First-principles data

* InScGaAlO6 [R3, No. 146]: AM05 (remark: doubtful: it includes the strain energy of another functional's geometry) formation enthalpy -2.48 eV atom⁻¹